HSE run on BGaInP3 in P3m1, under biaxial strain of -0.5% in the (0001) plane finished: strain perpendicular to the (0001) plane = 0.207 %